| Crystal | Theory | Remark | Result |
|---|---|---|---|
| Al(CH3)3Br* → Al(CH3)2Br* + CH3* step on Al-terminated D0₂₃ ZrAl3(110) | rev-vdW-DF2 | further bonds break past the saddle | Al-C bond length in the transition state (breaking bond) 3.37 angstrom; rigid-slab imaginary frequency at the first-order saddle point, given as a positive number 68 cm-1; transition-state net Bader charge of the adsorbate -0.78 e; ΔE_ZPE‡ for the forward reaction 0.01 eV |
| Al(CH3CH(CH2)CH3)2(ads) → Al(CH3CH(CH2)CH3)(ads) + CH3CH(CH2)CH3(ads) on Ni2Al3(10-11), Al termination | rev-vdW-DF2 | the saddle has no imaginary mode on a rigid slab | Al-C bond length in the transition state (breaking bond) 2.50 angstrom; transition-state net Bader charge of the adsorbate -0.59 e; ΔE_ZPE‡ for the forward reaction 0.00 eV |